Calculated properties

| Compound | System | Method | Remark | Bader charge on Cu in the ground state [e] | Bader charge on Cu in the core-hole state, including the charge of the hole [e] |
|---|---|---|---|---|---|
| bare Cu(111) | surface Cu atom (bonded to 9 Cu, and to N of the adsorbate; 0.2 Å above the adsorbate-free surface's top heavy atom; one of 2 alike) beside the adsorbed product of the step SiH3(NiPr2) → SiH3* + NiPr2*, coverage 1.14 per nm² | r2SCAN on r2SCAN+rVV10 geometries | the product may have lower forms | 0.19 | 0.68 |